DFT results

| Formula | Case | Method | Remark | Molybdenum 3d5/2 electron binding energy below the Fermi level after calibration against a single experimental peak [eV] | Mo 3d5/2 CLS relative to the substrate component [eV] | ΔBE_initial(Mo 3d5/2) vs. substrate peak [eV] | Mo 3d5/2 XPS shift due to final-state effects, measured from the substrate's own peak [eV] |
|---|---|---|---|---|---|---|---|
| Mo(110)-(2×1) with 0.5 ML of O in threefold hollow sites | surface Mo atom (bonded to O and 10 Mo, and to O of the adsorbate; 1.1 Å below the adsorbate-free surface's top heavy atom) beside intact adsorbed MeSO3H, adsorbed at a surface density of 0.89 × 10¹⁴ per cm² | r2SCAN ΔSCF on r2SCAN+rVV10 geometries | its lab check passed, but had no case like this; at best metastable, as a reacted form is lower | 228.20 | 0.31 | 0.46 | -0.15 |